Computed values

1. tetragonal TiGeSb (space group P4/nmm), (100) slab, half a plane of TiGeSb termination above TiGeSb: r2SCAN azimuthally averaged tensile surface stress 1.3 N/m
2. hexagonal Mg<sub>3</sub>Au (space group P6<sub>3</sub>/mmc), (10-11) slab, Mg termination above 2 Mg: r2SCAN azimuthally averaged tensile surface stress 0.5 N/m